First-principles data

formula	space group	functional	formation energy [eV/atom]
CuScSnS3	Cmc21	hybrid DFT (HSE06)	-1.1